Computed values

When tetragonal NbZr3O8 in I4/mmm, no. 139 is calculated with DFT-PBE, the volume is 11.0 Å³ per atom. When hexagonal AlB2N3 in P-6m2, no. 187 (pressure: 6 GPa) is calculated with PBE+D3(BJ) (remark: doubtful), the change in volume is -13.02 %. We ran DFT-r2SCAN on CuGaSe2 in P4/mmm (remark: doubtful: it includes the strain energy of another functional's geometry) and found that its energy of formation is -0.30 eV per atom. As measured, CuGaSe2 (I-42d) has a formation enthalpy of -316.6 kJ/mol. We ran CHGNet 0.3.0+D3(BJ) (machine-learned potential) on trigonal Hf2ZrS6 in P-3m1, no. 164 (+3% [11-20]/[1-100] shear strain) and found that its energy relative to the unstrained cell is 1.547 meV/atom and its shear stress is 0.762 GPa. When SnGeSeTe in Pmn21 (+3% biaxial strain in the (010) plane) is calculated with rev-vdW-DF2, the hole mass (harmonic mean over directions) is 0.291 m_e, the energy relative to the unstrained cell is 11.33 meV/atom and the mean in-plane stress, positive in tension is 2.077 GPa. We ran DFT-r2SCAN on orthorhombic Al2In2BiAs2Sb in Pmm2, no. 25 (-2% [010] uniaxial strain) and found that its volume is 29.2 Å³ per atom. When W6AlSiC4 in P-6m2 is calculated with DFT-PBE, the volume is 12.4 Å³ per atom. We ran DFT (LDA) on trigonal MgZn5Se6 in P3m1, no. 156 and found that its volume is 22.3 Å³ per atom. When monoclinic Hg4Zn2Se3Te3 in Pm, no. 6 (+3% biaxial strain in (100), no Poisson relaxation) is calculated with Stillinger-Weber (force field), the energy relative to the unstrained cell is 18.28 meV/atom and the mean in-plane stress, positive in tension is 3.237 GPa. We ran DFT-PBEsol on hexagonal Ga3V3N8 in P-6, no. 174 (+3% [0001] uniaxial strain) and found that its lattice constant a is 8.059 Å, its lattice constant c is 3.231 Å, its density is 4.332 g/cm³, its mean distance to the nearest neighbour is 1.792 Å, its shortest distance from N to its first shell of neighbours is 1.731 Å and its longest distance from N to its first shell of neighbours is 1.986 Å. When monoclinic Bi3AsSeTe5 in Cm, no. 8 is calculated with DFT-r2SCAN, the density is 7.045 g/cm³, the mean distance to the nearest neighbour is 2.936 Å, the lattice constant a is 21.03 Å, the lattice constant b is 4.286 Å, the lattice constant c is 7.474 Å and the β of the conventional cell is 96.92 °. When L10 iron platinum in P4/mmm, no. 123 is calculated with SevenNet-0 (machine-learned potential), the lowest optical phonon at the zone centre (negative if imaginary) is 98.20 cm⁻¹. We ran DFT-PBE on Th2S3-type Ti2O3 in Pnma (remark: doubtful: the gap is so narrow that the bands may be crossed or inverted) and found that its calculated smallest direct gap is 0.201 eV. When orthorhombic CrTiZrN3 in Imm2, no. 44 is calculated with DFT-PBE, the volume is 10.3 Å³ per atom. When FeCo2NiB4 in Amm2 is calculated with PET-OMat-S (machine-learned potential), the shear modulus (Hill average) is 135.8 GPa, the Young's modulus (Hill average) is 350.6 GPa, the Poisson's ratio (Hill average) is 0.291, the longitudinal speed of sound in a polycrystal is 7.957 km/s, the transverse speed of sound in a polycrystal is 4.321 km/s and the elastic Debye temperature is 721.7 K. We ran PET-OMAD-S (machine-learned potential) on In6AlP5As2 in I4mm and found that its bulk modulus is 65 GPa. When rhombohedral PbLi6Sc in R-3m, no. 166 is calculated with DFT-PBEsol, the calculated band gap is 0.00 eV. When orthorhombic Nd2NiO4 in Fmmm, no. 69 (pressure: 10 GPa) is calculated with DFT-PBEsol, the longest distance from Nd to its first shell of neighbours is 2.654 Å and the change in volume is -5.177 %. We ran Stillinger-Weber (force field) on cubic Hg4Te3Se in P-43m, no. 215 (-0.8% [110] uniaxial strain) and found that its volume is 32.2 Å³ per atom. We ran DFT-PBE on trigonal Sc2InN3 in P-3m1, no. 164 and found that its elastic Debye temperature is 646.8 K. We ran DFT (LDA) on ilmenite-type ZnTiO3 in R-3 and found that its calculated band gap is 2.95 eV. As measured, it has a band gap of 3.06 eV. When trigonal MoSeTe in P-3m1, no. 164 (+0.5% (0001) biaxial strain) is calculated with rev-vdW-DF2, the lattice constant a is 3.438 Å, the lattice constant c is 13.58 Å, the density is 7.228 g/cm³, the mean distance to the nearest neighbour is 2.611 Å, the shortest distance from Mo to its first shell of neighbours is 2.554 Å and the longest distance from Mo to its first shell of neighbours is 2.724 Å. When tetragonal Ga2PSb in P-4m2, no. 115 is calculated with SevenNet-l3i5 (machine-learned potential), the elastic constant C44 is 36.11 GPa, the Poisson's ratio (Hill average) is 0.277, the Vickers hardness (empirical estimate) is 4.564 GPa, the longitudinal speed of sound in a polycrystal is 4.485 km/s, the transverse speed of sound in a polycrystal is 2.493 km/s and the elastic Debye temperature is 282.9 K. When rhombohedral BiAlO3 in R3c, no. 161 is calculated with PBE+D3(BJ) (remark: doubtful), the shortest distance from Bi to another atom is 2.361 Å.